Relaxed structures from a DFT study of N on O's site near the interface of SiO2 on Si(001)

They can include metastable forms and reference structures, such as a clean host or a free molecule. Learned potentials proposed many of the starting structures, and made any amorphous part.

A periodic cell (H6NO85Si166, net moment 1 μB), relaxed in r2SCAN:
258
Lattice="12.1738 0 0 0 12.1738 0 -0.3008 0.1299 29.8115" pbc="T T T"
O 6.016 6.124 0.069
O 3.78 1.438 0.215
Si 11.746 7.621 0.27
Si 2.482 8.937 0.342
Si 7.204 10.624 0.308
Si 2.243 0.954 0.568
Si 4.53 5.584 0.592
Si 7.517 6.669 0.624
Si 5.276 1.962 0.659
Si 11.916 4.018 0.696
Si 9.571 11.466 0.744
O 10.365 0.704 0.791
Si 9.538 3.414 0.801
O 10.909 8.876 0.826
Si 2.333 10.991 1.648
Si 6.189 0.079 1.748
Si 3.55 7.371 1.783
Si 7.279 8.703 1.787
Si 1.135 2.533 1.932
Si 12.087 6.021 1.916
Si 4.86 3.782 2.042
Si 8.423 5.041 2.017
Si 9.845 1.585 2.145
Si 10.723 9.935 2.056
Si 5.395 8.081 3.14
Si 4.239 11.591 3.059
Si 7.929 0.688 3.225
Si 1.777 6.71 3.212
Si 0.559 10.494 3.186
Si 2.956 3.208 3.287
Si 10.267 5.632 3.349
Si 6.675 4.322 3.387
Si 8.988 9.155 3.377
Si 11.663 1.914 3.494
Si 3.594 1.259 4.5
Si 1.148 8.601 4.531
Si 6.032 6.243 4.588
Si 4.796 9.849 4.569
Si 7.286 2.467 4.672
Si 10.92 3.789 4.705
Si 2.384 4.986 4.688
Si 9.661 7.393 4.749
Si 8.441 11.046 4.654
Si -0.012 12.193 4.727
Si 5.398 1.866 5.946
Si 2.974 9.205 5.936
Si 1.839 0.665 5.998
Si 9.088 3.115 6.034
Si 4.235 5.596 5.992
Si 7.818 6.776 6.045
Si 11.541 8.021 6.004
Si 6.605 10.436 5.994
Si 10.282 11.615 6.026
Si 0.567 4.381 6.052
Si 4.822 3.718 7.316
Si 6 0.076 7.365
Si 9.698 1.286 7.379
Si 1.184 2.507 7.351
Si 8.445 4.936 7.389
Si -0.043 6.198 7.393
Si 3.602 7.404 7.357
Si 7.231 8.614 7.385
Si 10.901 9.809 7.401
Si 2.395 11.01 7.358
Si 7.848 0.682 8.716
Si 11.53 1.899 8.726
Si 3.008 3.121 8.71
Si 6.62 4.307 8.737
Si 10.292 5.556 8.731
Si 1.791 6.778 8.741
Si 0.562 10.435 8.739
Si 4.197 11.617 8.742
Si 5.42 7.985 8.755
Si 9.067 9.187 8.758
Si -0.049 0.091 10.105
Si 3.587 1.288 10.086
Si 7.252 2.496 10.104
Si 10.926 3.728 10.095
Si 2.409 4.935 10.095
Si 6.013 6.13 10.119
Si 9.661 7.34 10.122
Si 1.153 8.593 10.09
Si 4.809 9.805 10.114
Si 8.457 11.039 10.091
Si 5.417 1.878 11.448
Si 1.77 0.693 11.478
Si 9.089 3.131 11.457
Si 0.6 4.307 11.462
Si 4.199 5.527 11.518
Si 7.843 6.706 11.503
Si 11.505 7.957 11.451
Si 2.975 9.169 11.453
Si 6.634 10.433 11.462
Si 10.283 11.658 11.45
Si 6.018 0.083 12.839
Si 9.698 1.325 12.825
Si -0.006 6.129 12.808
Si 7.21 8.577 12.783
Si 10.854 9.796 12.768
Si 2.352 10.992 12.777
Si 1.208 2.51 12.893
Si 4.83 3.668 12.857
Si 8.477 4.887 12.918
Si 3.555 7.369 12.868
Si 9.01 9.222 14.121
Si 0.519 10.341 14.105
Si 4.158 11.582 14.144
Si 7.853 0.773 14.182
Si 11.52 1.918 14.218
Si 10.39 5.526 14.195
Si 5.406 7.998 14.174
Si 3.069 3.036 14.297
Si 6.612 4.242 14.285
Si 1.756 6.707 14.27
Si 9.734 7.418 15.434
Si -0.085 12.168 15.438
Si 6.014 6.177 15.498
Si 8.387 11.082 15.456
Si 3.6 1.127 15.649
Si 2.514 4.896 15.637
Si 1.063 8.555 15.581
Si 4.793 9.804 15.554
Si 10.965 3.722 15.654
Si 7.177 2.42 15.78
Si 7.974 6.603 16.678
Si 10.301 11.434 16.747
Si 1.784 0.127 16.839
Si 2.851 9.373 16.827
Si 6.452 10.945 16.797
Si 8.94 3.574 16.913
Si 11.255 8.448 16.911
Si 5.542 1.069 17.03
Si 0.713 4.297 17.003
Si 4.335 5.594 17.013
O 8.371 5.094 17.184
O 10.761 9.953 17.283
O 2.345 10.842 17.335
H 4.822 4.373 17.727
O 0.405 5.753 17.663
H 10.059 0.141 17.92
O 7.857 7.645 17.929
O 3.093 8.45 18.172
O 6.887 10.172 18.193
O 1.266 0.758 18.252
O 1.061 3.338 18.291
O 9.322 3.087 18.432
O 11.301 7.797 18.411
Si 4.155 7.308 18.657
Si 7.036 8.691 18.841
Si 11.74 6.333 18.914
O 5.548 8.081 19.006
Si 1.566 2.059 19.151
O 10.457 5.404 19.188
Si 4.614 1.31 19.256
O 3.185 2.131 19.375
Si 9.689 4.07 19.677
O 4.346 11.961 19.816
O 3.697 6.654 20.08
O 5.688 2.04 20.233
O 0.522 6.427 20.199
O 7.856 8.844 20.223
O 8.34 4.537 20.407
O 0.725 1.905 20.538
H 2.108 10.987 20.53
O 10.67 3.263 20.641
O 6.015 5.653 20.796
Si 3.444 11.323 21.025
O 8.041 1.436 21.325
Si 11.505 2.099 21.36
Si 4.628 6.282 21.361
O 8.698 11.102 21.381
O 10.577 0.764 21.47
Si 7.232 4.876 21.511
H 2.154 8.455 21.45
Si 6.554 1.989 21.603
Si 8.074 9.636 21.617
O 4.102 9.97 21.63
Si 0.535 6.911 21.735
Si 9.078 0.374 21.974
O 11.314 7.694 21.991
O 1.827 7.816 22.087
O 3.332 0.24 22.214
O 6.677 3.499 22.169
O 5.011 7.604 22.199
O 3.896 5.162 22.267
O 6.627 9.75 22.31
O 9.088 8.88 22.606
Si 5.148 9.165 22.563
O 5.825 1.031 22.694
O 0.584 5.611 22.692
O 7.817 5.822 22.691
O 11.783 2.578 22.885
O 3.81 2.608 23.104
Si 4.286 1.076 23.209
Si 10.38 8.153 23.218
O 9.866 4.354 23.282
Si 3.767 4.154 23.524
O 8.896 0.43 23.606
Si 8.935 5.557 23.83
Si 10.931 3.378 24.013
O 9.838 6.877 24.069
O 2.334 4.381 24.223
Si 0.971 5.224 24.209
O 11.274 9.08 24.214
O 4.884 9.364 24.158
O 11.204 0.121 24.599
O 4.932 4.434 24.622
O 4.2 0.427 24.692
Si 9.772 0.802 24.928
O -0.194 4.286 24.851
O 10.066 2.4 24.979
O 1.147 6.582 25.05
O 1.659 11.947 24.977
O 4.785 6.977 25.073
O 8.254 5.098 25.206
Si 5.401 8.435 25.388
O 7.034 8.443 25.488
Si 0.203 12.073 25.669
Si 4.861 5.543 25.8
Si 11.17 9.308 25.823
Si 3.055 12.23 25.767
O 9.573 9.397 26.059
O 9.22 0.287 26.381
O -0.215 10.642 26.353
Si 1.099 7.306 26.489
O 2.241 8.454 26.529
Si 8.044 9.178 26.532
O 0.294 1.246 26.609
O 11.836 8.054 26.616
Si 7.641 4.955 26.677
O 3.563 5.218 26.683
O 6.168 5.613 26.735
O 3.311 10.939 26.693
O 2.883 1.33 26.763
O 4.815 8.892 26.83
O 7.404 10.65 26.775
O 7.394 3.41 27.054
Si 3.335 9.418 27.226
Si 1.537 1.878 27.486
Si 8.133 11.904 27.502
O 1.735 3.498 27.645
O 1.33 6.152 27.623
O 8.632 5.676 27.727
O 7.157 0.976 27.8
Si 2.447 4.967 27.809
O 8.159 8.292 27.874
Si 7.208 2.49 28.362
Si 8.767 7.007 28.663
O 3.093 9.377 28.826
O 1.233 1.179 28.915
O 10.381 7.149 28.974
H 5.937 10.408 29.044
H -0.12 4.356 29.108
N 8.422 11.267 29.123
O 5.807 2.677 29.168
O 3.209 5.157 29.23
O 8.463 2.852 29.321
O 0.739 8.394 29.636

A periodic cell (H6NO85Si166, charge +1), relaxed in r2SCAN:
258
Lattice="12.1738 0 0 0 12.1738 0 -0.3008 0.1299 29.8115" pbc="T T T"
O 6.014 6.111 0.105
O 3.822 1.393 0.244
Si 11.75 7.539 0.308
Si 2.462 8.94 0.347
Si 9.547 11.247 0.312
Si 2.267 0.938 0.538
Si 4.524 5.571 0.595
Si 7.526 6.653 0.638
Si 5.328 1.903 0.662
Si 11.915 3.94 0.736
Si 7.184 10.591 0.672
O 9.905 0.544 0.923
Si 9.555 3.389 0.907
O 10.841 8.607 1.083
Si 2.303 10.986 1.678
Si 3.522 7.356 1.804
Si 6.133 0.09 1.943
Si 12.111 5.934 1.938
Si 7.213 8.619 1.933
Si 1.115 2.463 1.954
Si 4.857 3.749 2.038
Si 10.632 9.934 1.996
Si 8.418 5.042 2.069
Si 9.661 1.498 2.229
Si 4.169 11.574 3.139
Si 1.76 6.681 3.23
Si 5.319 8.028 3.223
Si 0.477 10.492 3.165
Si 2.944 3.171 3.29
Si 7.81 0.735 3.447
Si 6.648 4.319 3.414
Si 10.27 5.637 3.373
Si 8.942 9.202 3.436
Si 11.585 1.849 3.472
Si 1.098 8.596 4.522
Si 3.557 1.257 4.563
Si 5.977 6.213 4.645
Si 4.752 9.832 4.628
Si 10.879 3.757 4.7
Si 2.358 4.954 4.705
Si 12.124 12.174 4.747
Si 7.21 2.527 4.801
Si 9.652 7.413 4.763
Si 8.392 11.049 4.759
Si 1.788 0.651 6.03
Si 5.335 1.868 6.03
Si 4.192 5.553 6.038
Si 11.52 8.015 6.027
Si 2.912 9.188 5.956
Si 9.073 3.121 6.084
Si 0.531 4.346 6.052
Si 7.799 6.77 6.052
Si 6.552 10.412 6.06
Si 10.26 11.607 6.077
Si 5.966 0.069 7.416
Si 9.673 1.282 7.417
Si 1.147 2.497 7.381
Si 4.769 3.709 7.392
Si 8.422 4.944 7.419
Si -0.073 6.177 7.397
Si 3.554 7.388 7.372
Si 7.201 8.59 7.418
Si 10.88 9.797 7.432
Si 2.361 11.001 7.385
Si 7.822 0.673 8.747
Si 11.501 1.893 8.758
Si 2.96 3.103 8.757
Si 6.601 4.299 8.765
Si 10.272 5.552 8.753
Si 1.754 6.752 8.757
Si 5.382 7.961 8.77
Si 9.04 9.174 8.78
Si 0.531 10.423 8.769
Si 4.157 11.601 8.774
Si -0.071 0.084 10.128
Si 3.555 1.274 10.117
Si 7.23 2.489 10.129
Si 10.899 3.726 10.118
Si 2.371 4.926 10.123
Si 5.98 6.117 10.138
Si 9.635 7.333 10.139
Si 1.126 8.577 10.1
Si 4.783 9.789 10.128
Si 8.435 11.028 10.108
Si 1.74 0.68 11.504
Si 5.393 1.865 11.462
Si 9.067 3.123 11.476
Si 0.572 4.298 11.487
Si 4.174 5.51 11.535
Si 7.818 6.698 11.518
Si 11.479 7.946 11.467
Si 2.946 9.152 11.463
Si 6.61 10.419 11.473
Si 10.257 11.65 11.466
Si 5.998 0.07 12.846
Si 9.68 1.318 12.837
Si -0.031 6.124 12.819
Si 7.187 8.569 12.792
Si 10.833 9.788 12.771
Si 2.332 10.979 12.786
Si 1.185 2.502 12.911
Si 4.807 3.654 12.867
Si 8.449 4.881 12.927
Si 3.533 7.358 12.868
Si 8.991 9.215 14.134
Si 0.492 10.336 14.113
Si 7.831 0.763 14.183
Si 11.496 1.917 14.23
Si 10.367 5.521 14.207
Si 5.38 7.99 14.185
Si 4.139 11.566 14.15
Si 3.052 3.023 14.305
Si 6.591 4.232 14.294
Si 1.738 6.702 14.275
Si 9.722 7.415 15.437
Si -0.104 12.167 15.44
Si 5.983 6.167 15.495
Si 8.368 11.076 15.455
Si 3.593 1.114 15.649
Si 2.509 4.896 15.625
Si 1.044 8.552 15.572
Si 4.774 9.794 15.563
Si 10.939 3.724 15.662
Si 7.157 2.406 15.778
Si 7.948 6.603 16.675
Si 1.772 0.12 16.831
Si 2.827 9.362 16.842
Si 6.438 10.94 16.806
Si 10.278 11.447 16.751
Si 8.908 3.568 16.916
Si 11.242 8.461 16.923
Si 5.536 1.06 17.027
Si 0.698 4.325 16.978
Si 4.316 5.586 17.027
O 8.322 5.086 17.154
O 10.739 9.963 17.274
O 2.318 10.833 17.333
O 0.404 5.788 17.626
H 4.804 4.354 17.717
H 10.031 0.154 17.922
O 7.838 7.647 17.915
O 1.259 0.778 18.225
O 1.062 3.36 18.245
O 3.06 8.429 18.174
O 6.883 10.172 18.196
O 9.266 3.104 18.439
O 11.323 7.831 18.421
Si 4.135 7.301 18.672
Si 7.019 8.686 18.841
Si 11.736 6.346 18.892
O 5.525 8.088 18.971
Si 1.586 2.089 19.102
O 10.423 5.44 19.078
Si 4.614 1.324 19.242
O 3.201 2.166 19.293
Si 9.684 4.12 19.649
O 4.332 11.983 19.806
O 3.707 6.65 20.097
O 5.664 2.083 20.209
O 0.503 6.39 20.183
O 7.835 8.809 20.22
O 8.379 4.609 20.43
O 0.78 1.951 20.496
O 10.739 3.346 20.554
H 2.13 10.985 20.574
O 6.03 5.662 20.8
Si 3.47 11.343 21.049
O 8.04 1.442 21.151
O 8.719 11.108 21.205
O 10.606 0.813 21.25
Si 11.536 2.149 21.262
Si 4.653 6.303 21.379
H 2.012 8.6 21.449
Si 6.579 1.994 21.547
Si 7.247 4.896 21.529
Si 8.102 9.661 21.576
O 4.157 10.007 21.648
Si 0.542 6.903 21.716
Si 9.117 0.393 21.759
O 11.293 7.621 21.989
O 1.805 7.861 22.024
O 6.728 3.488 22.143
O 3.368 0.273 22.221
O 5.051 7.635 22.191
O 3.929 5.192 22.297
O 6.676 9.786 22.313
O 5.877 1.026 22.647
O 9.151 8.953 22.557
Si 5.2 9.192 22.58
O 0.695 5.611 22.666
O 7.778 5.826 22.744
O 11.794 2.62 22.784
O 3.886 2.626 23.105
Si 4.35 1.09 23.209
O 9.925 4.47 23.206
Si 10.388 8.168 23.208
O 8.998 0.462 23.375
Si 3.819 4.165 23.541
Si 8.94 5.586 23.846
Si 10.966 3.448 23.907
O 9.781 6.942 24.089
O 2.389 4.374 24.25
Si 1.037 5.233 24.194
O 11.333 9.072 24.172
O 4.931 9.368 24.175
O 11.329 0.214 24.437
O 4.987 4.448 24.632
O 4.272 0.443 24.694
Si 9.86 0.854 24.689
O 10.079 2.455 24.814
O -0.153 4.302 24.792
O 1.73 11.981 24.945
O 1.195 6.591 25.039
O 4.853 6.989 25.13
O 8.331 5.042 25.23
Si 5.448 8.461 25.425
O 7.07 8.477 25.53
Si 0.246 12.117 25.581
Si 4.92 5.54 25.824
Si 11.206 9.328 25.781
Si 3.108 12.256 25.759
O 9.61 9.342 25.991
O 9.228 0.323 26.05
O -0.2 10.691 26.242
Si 1.139 7.333 26.468
O 2.287 8.473 26.512
O 0.332 1.268 26.561
O 11.889 8.094 26.599
Si 8.11 9.198 26.562
O 2.925 1.364 26.748
Si 7.697 4.871 26.697
O 3.614 5.223 26.703
O 3.331 10.974 26.712
O 6.227 5.537 26.758
O 7.533 10.677 26.844
O 4.843 8.931 26.86
O 7.46 3.318 27.074
Si 3.355 9.448 27.23
Si 1.56 1.898 27.446
Si 8.529 11.872 27.383
O 1.744 3.519 27.63
O 1.368 6.183 27.616
Si 2.466 4.982 27.794
O 8.656 5.619 27.766
O 8.211 8.262 27.879
O 7.548 0.864 27.99
Si 7.369 2.398 28.4
N 9.545 11.224 28.529
Si 8.791 6.976 28.658
O 3.062 9.388 28.832
O 1.274 1.204 28.891
O 10.405 7.108 28.986
H -0.156 4.284 29.137
O 5.927 2.493 29.185
O 3.205 5.157 29.239
H 6.178 10.526 29.19
O 8.537 2.973 29.359
O 0.693 8.426 29.697

A periodic cell (H6NO85Si166, net moment 1 μB), relaxed in r2SCAN:
258
Lattice="12.1738 0 0 0 12.1738 0 -0.3008 0.1299 29.8115" pbc="T T T"
O 0.957 8.336 0.009
O 5.976 6.002 0.123
Si 9.817 11.694 0.124
O 3.786 1.382 0.23
Si 2.446 8.964 0.396
O 8.457 10.788 0.4
Si 2.229 0.937 0.521
Si 4.478 5.52 0.639
Si 11.677 7.77 0.623
Si 5.27 1.909 0.689
Si 11.888 3.945 0.73
Si 7.47 6.538 0.689
Si 6.897 10.429 0.667
O 11.005 10.742 0.738
Si 9.551 3.198 0.87
Si 2.299 10.982 1.714
Si 3.505 7.322 1.829
Si 6.049 0.045 1.937
Si 9.692 1.15 1.934
Si 1.088 2.448 1.941
Si 10.994 9.601 1.919
Si 12.055 5.927 1.981
Si 7.142 8.49 1.977
Si 4.801 3.71 2.098
Si 8.426 4.883 2.062
Si 9.052 9.125 3.236
Si 4.142 11.542 3.168
Si 7.852 0.646 3.309
Si 11.503 1.701 3.321
Si 2.899 3.103 3.322
Si 1.749 6.616 3.253
Si 5.293 7.938 3.285
Si 0.586 10.344 3.275
Si 6.635 4.245 3.422
Si 10.234 5.533 3.397
Si 3.527 1.194 4.59
Si 10.867 3.607 4.643
Si 1.17 8.492 4.617
Si 4.744 9.773 4.643
Si 8.432 10.95 4.629
Si 7.226 2.404 4.735
Si 2.346 4.887 4.724
Si 5.974 6.125 4.679
Si 9.65 7.372 4.71
Si 12.109 12.109 4.708
Si 1.751 0.599 6.026
Si 5.349 1.798 5.998
Si 9.058 3.037 6.046
Si 0.495 4.258 6.024
Si 7.811 6.734 6.036
Si 11.508 7.944 6.02
Si 2.955 9.122 6.02
Si 6.6 10.351 5.993
Si 10.246 11.535 6.023
Si 4.182 5.485 6.056
Si 9.66 1.205 7.389
Si 1.131 2.438 7.382
Si 4.778 3.632 7.381
Si 8.43 4.883 7.383
Si 12.079 6.097 7.379
Si 3.574 7.315 7.409
Si 7.201 8.543 7.403
Si 10.87 9.74 7.41
Si 2.342 10.95 7.389
Si 5.981 12.168 7.376
Si 7.816 0.619 8.729
Si 11.478 1.836 8.744
Si 2.954 3.05 8.742
Si 6.603 4.256 8.742
Si 10.258 5.492 8.743
Si 1.735 6.694 8.742
Si 4.163 11.558 8.746
Si 5.397 7.914 8.776
Si 9.037 9.128 8.767
Si 0.515 10.374 8.759
Si 3.555 1.225 10.101
Si 7.227 2.444 10.108
Si 10.885 3.671 10.11
Si 2.366 4.876 10.111
Si 5.99 6.069 10.134
Si 9.628 7.284 10.128
Si 1.109 8.523 10.089
Si 4.776 9.747 10.115
Si 8.427 10.98 10.101
Si -0.085 12.209 10.12
Si 5.386 1.835 11.446
Si 2.936 9.118 11.439
Si 1.735 0.643 11.486
Si 9.051 3.087 11.47
Si 0.559 4.257 11.472
Si 4.165 5.478 11.518
Si 7.811 6.661 11.511
Si 11.467 7.906 11.457
Si 6.6 10.382 11.462
Si 10.248 11.611 11.46
Si 9.671 1.284 12.826
Si -0.042 6.084 12.81
Si 7.177 8.534 12.788
Si 10.822 9.75 12.768
Si 2.323 10.943 12.769
Si 5.988 12.212 12.828
Si 1.177 2.469 12.897
Si 4.799 3.625 12.854
Si 8.436 4.85 12.923
Si 3.525 7.332 12.852
Si 8.979 9.185 14.123
Si 0.489 10.313 14.094
Si 4.131 11.541 14.134
Si 7.819 0.738 14.164
Si 11.486 1.896 14.219
Si 10.346 5.499 14.19
Si 5.363 7.968 14.171
Si 3.042 3 14.293
Si 6.57 4.217 14.288
Si 1.73 6.683 14.252
Si 9.712 7.391 15.439
Si 8.358 11.056 15.437
Si -0.108 12.145 15.423
Si 5.966 6.157 15.501
Si 3.583 1.09 15.633
Si 10.914 3.708 15.646
Si 2.501 4.882 15.609
Si 1.044 8.534 15.56
Si 4.767 9.775 15.556
Si 7.144 2.383 15.754
Si 7.935 6.587 16.665
Si 10.268 11.434 16.724
Si 1.765 0.098 16.818
Si 2.821 9.345 16.826
Si 6.434 10.923 16.788
Si 8.881 3.547 16.901
Si 0.674 4.328 16.935
Si 11.243 8.456 16.893
Si 5.531 1.046 17.006
Si 4.299 5.567 17.034
O 8.275 5.056 17.134
O 10.724 9.952 17.252
O 2.309 10.813 17.326
O 0.412 5.788 17.609
H 4.791 4.337 17.725
H 10.021 0.147 17.892
O 7.845 7.622 17.922
O 1.255 0.763 18.213
O 1.018 3.346 18.19
O 3.059 8.415 18.167
O 6.89 10.159 18.179
O 9.225 3.102 18.44
O 11.344 7.845 18.402
Si 4.139 7.302 18.672
Si 11.708 6.344 18.85
Si 7.03 8.678 18.831
O 10.366 5.466 18.956
O 5.533 8.082 18.961
Si 1.573 2.099 19.053
Si 4.597 1.365 19.206
O 3.186 2.209 19.22
Si 9.666 4.16 19.601
O 4.314 12.039 19.793
O 5.604 2.167 20.189
O 0.395 6.325 20.193
O 3.713 6.733 20.152
O 7.834 8.82 20.218
O 8.397 4.67 20.429
O 0.786 1.997 20.46
O 10.769 3.446 20.502
H 2.119 11.049 20.6
O 6.067 5.754 20.814
O 7.986 1.479 21.02
O 10.583 0.893 21.089
H 2.409 7.944 21.096
O 8.722 11.159 21.109
Si 3.451 11.434 21.059
Si 11.529 2.212 21.189
Si 4.705 6.391 21.417
Si 6.553 2.045 21.498
Si 7.27 4.947 21.532
Si 8.126 9.719 21.539
Si 9.104 0.466 21.618
Si 0.532 6.944 21.681
O 4.201 10.15 21.691
O 1.712 8.043 21.753
O 6.738 3.531 22.112
O 11.323 7.659 22.086
O 3.344 0.426 22.18
O 5.051 7.749 22.209
O 4.002 5.281 22.349
O 6.721 9.854 22.312
O 9.2 9.052 22.522
O 5.866 1.086 22.619
O 0.793 5.674 22.648
Si 5.231 9.31 22.602
O 11.756 2.644 22.728
O 7.781 5.857 22.769
O 9.02 0.6 23.219
Si 4.346 1.169 23.207
O 3.949 2.73 23.206
O 9.976 4.592 23.205
Si 10.388 8.256 23.25
Si 3.894 4.276 23.617
Si 10.986 3.511 23.864
Si 8.957 5.664 23.868
O 9.729 7.055 24.121
Si 1.075 5.305 24.188
O 4.975 9.506 24.194
O 2.464 4.513 24.317
O 11.275 9.168 24.254
O 11.216 0.233 24.507
Si 9.769 0.955 24.605
O 4.227 0.457 24.662
O -0.09 4.317 24.738
O 5.059 4.604 24.698
O 10.072 2.541 24.762
O 1.657 12.064 24.922
O 1.13 6.668 25.037
O 4.854 7.154 25.151
O 8.38 5.123 25.266
Si 5.459 8.624 25.474
O 7.073 8.711 25.638
Si 0.187 12.191 25.61
Si 3.047 0.136 25.728
O 8.869 0.475 25.811
Si 4.97 5.718 25.873
Si 11.194 9.404 25.868
O 9.618 9.432 26.177
O -0.187 10.758 26.304
O 0.304 1.368 26.541
Si 1.122 7.386 26.482
O 2.279 8.517 26.497
O 2.902 1.427 26.706
Si 7.733 5.085 26.739
O 11.88 8.151 26.659
Si 8.106 9.36 26.73
O 3.228 11.038 26.707
O 3.696 5.339 26.782
O 6.308 5.851 26.76
O 4.81 9.07 26.895
O 7.324 3.577 27.124
O 7.631 10.828 27.137
Si 3.296 9.521 27.245
Si 8.463 12.24 27.339
Si 1.547 1.959 27.428
O 1.761 3.579 27.59
O 1.386 6.227 27.605
O 7.25 1.072 27.806
Si 2.486 5.031 27.799
O 8.749 5.818 27.778
O 8.11 8.395 28.028
Si 7.227 2.56 28.372
N 9.729 12.262 28.388
Si 8.719 7.111 28.787
O 2.986 9.422 28.841
O 1.266 1.24 28.861
H -0.17 4.294 29.134
H 5.815 10.346 29.238
O 5.844 2.645 29.256
O 8.482 3.02 29.278
O 3.152 5.137 29.28
O 10.239 7.466 29.315
